DFT results

According to r2SCAN+rVV10, CaSbCl$_6$ (C2/m) has a magnetization M of 0.00 Bohr magnetons per atom.
At the DFT-r2SCAN level, Ti$_3$O$_5$(SeO$_3$) (P1) shows an elastic stiffness constant C$_{45}$ of -9.9 GPa, an elastic stiffness constant C$_{46}$ of 2.6 GPa and an elastic stiffness constant C$_{56}$ of -7.4 GPa.